MgPb5SSe5 (P2/m), +3% biaxial strain in the (001) plane | hybrid DFT (HSE06) | minimum optical phonon frequency ω$_{min}$ at the Γ point (imaginary modes negative) -27.21 1/cm